First-principles data

C20H12I2N4O4 (Cc) | HSE06+D3(BJ) (remark: doubtful: the cell isn't fully relaxed) | electron effective mass m* 8.46 m_e
LiLuCl4 (I41/a) | mBEEF | electron effective mass m* 2.21 m_e
C9H9ClO3 (P21), 1.5 GPa | r2SCAN+D3(BJ) (remark: doubtful: two programs disagree under rVV10) | electron effective mass m* 5.98 m_e
C11H15CuCl2N2O2 (P1), constrained to the C11H15AuCl2N2O2 lattice | r2SCAN+D3(BJ) (remark: doubtful: the result may have an error that comes from the set-up or the analysis) | electron effective mass m* 7.56 m_e
Cs2InCrBr6 (Fm-3m) | hybrid DFT (HSE06) (remark: not the ground state) | electron effective mass m* 0.36 m_e
Ba2CaF6 (I4/mmm) | TASK | electron effective mass m* 0.87 m_e
Sr6AsP2At3 (C2/m), +2% [100] uniaxial strain, lateral dimensions fixed | DFT (r2SCAN) (remark: doubtful) | electron effective mass m* 0.46 m_e
TiRuAl2 (F-43m), +2.25% biaxial strain in the (111) plane, other dimensions held | hybrid DFT (HSE06) | electron effective mass m* 0.38 m_e
C8H5ClN4 (P-1), 3 GPa | r2SCAN+D3(BJ) | electron effective mass m* 1.29 m_e
Pb2ZrO2Se2 (I4/mmm), +1% uniaxial deformation along [110] | DFT (r2SCAN) | electron effective mass m* 0.30 m_e
K2SnH5F (I4mm) | SCAN | electron effective mass m* 0.49 m_e
BaSrSc4O8 (P-31m) | SG4 | electron effective mass m* 0.45 m_e